When tetragonal AgAlSiSe4 (I-4, No. 82) (temperature: 300, mass of: Ag, mass: 63.5) is calculated with Boltzmann equation in r2SCAN+rVV10, with Ag's mass set to 63.5, the wave-like tunneling fraction of the lattice thermal conductivity at 300 K from the Boltzmann transport equation in r2SCAN with the mass of one element altered is 4.18 %, the relative weight of four-phonon processes in the scattering of heat-conducting phonons at 300 K after changing the mass of one atomic species (r2SCAN Boltzmann transport) is 13.8 %, the mean free path Λ50 at which the normalized cumulative κ_lat reaches 0.5 (r²SCAN BTE, one element's mass modified, T = 300 K) is 50.0 nm, the a-axis lattice thermal conductivity κ_lat at 300 K with mass substitution on one element (r2SCAN, phonon BTE) is 2.20 W m-1 K-1, the b-axis lattice thermal conductivity at 300 K (BTE, r2SCAN) with the atomic mass of one element changed is 2.20 W m-1 K-1 and the κL along c at 300 K (r2SCAN BTE, mass of one atomic species changed) is 2.34 W m-1 K-1.
When orthorhombic Ir3Ge2 (Cmcm, No. 63) is calculated with r2SCAN, intrinsic part, bands filled at 300 K, the r2SCAN spin Hall conductivity with spin polarization parallel to the spin current is 221 ħ/e S/cm and the spin Hall conductivity σSH from the r2SCAN meta-GGA is 142 ħ/e S/cm.